Simulation summary

r2SCAN+rVV10 gives a (100) slab of yttrium nickel germanide (Y₂Ni₂Ge) (Immm) (8.2 Å thin film) a workfunction of 3.55 eV.

HSE06 hybrid DFT predicts that aluminum on the tin site in PbSnF₄ (lead tin fluoride) (C222₁) (site fraction 1/4) has a computed largest energy gap near the Fermi level of 2.904 eV, a computed energy of the lowest unoccupied state relative to the highest occupied state of 0.607 eV and a largest on-site spin moment of 0.161 Bohr magnetons. Experiment gives undoped PbSnF4 (fluorite, Fm-3m) a band gap of 3.5 eV (quenched to room temperature).

PET-OMAD-S (machine-learned potential) predicts that hafnium on the zirconium site in ordered Zr₀.₅Ti₀.₅Si₂ (F222) (site fraction 1/6) has a substitution energy E_sub of 0.10 eV.

vdW-DF-C09 predicts that a (100) slab of Co-Ag-Cu compound Co₂AgCu₄ (C2/m) (15.8 Å thin film) has a total magnetic moment per atom of 0.47 μ_B/atom.

DFT (PBE) gives the neutral boron interstitial in Hf₃ZrCN₃ (Pmm2) (periodic cell with 32 atoms) a N(E) within ~0.4 eV of E_F of 0.221 states/eV per atom.

RPBE gives a neutral vacant indium site (11-fold site) in In-Bi compound In₂Bi (P6₃/mmc) (36-atom supercell, In-rich conditions) (remark: doubtful: it includes the strain energy of another functional's geometry) a defect formation energy of -0.25 eV.

r2SCAN meta-GGA gives aluminum on the zinc site in wurtzite zinc sulfide (site fraction 1/18) an a-axis length of 3.819 Å, a cell length c of 6.239 Å, an avg. dopant–NN distance (4 neighbors) of 2.280 Å and a relative change in volume per atom of 0.720 %.

DFT (PBE) gives a (110) slab of Ti₂CN (P4/mmm) (12.9 Å thin film) a surface energy σ of 1.39 J m⁻².

DFT-LDA predicts that the (100) surface of PtCu (C2/m) (6.6 Å film) (remark: doubtful: it includes the strain energy of another functional's geometry) has a surface energy σ of 2.63 J m⁻².

PBE+D3(BJ) predicts that alpha-arsenic telluride (C2/m) has a harmonic average of the effective mass of holes over crystal directions of 0.152 m0. In experiments on it, the hole mass is 0.5 m_e.

WC predicts that tungsten on the molybdenum site (site 2 of 2) in MoN (molybdenum mononitride) (P6₃/mmc) (site fraction 1/16) has a N(E) within ~0.4 eV of E_F of 0.416 states/eV per atom.

DFT (PBEsol) predicts that nitrogen on the oxygen site (4-fold site) in neodymium nickel oxide (Nd₂NiO₄) (I4/mmm) (doped with 12.5% nitrogen) has an a-axis length of 3.822 Å, a cell length c of 11.85 Å, an avg. dopant–NN distance (4 neighbors) of 2.253 Å and a relative change in volume per atom of -0.414 %.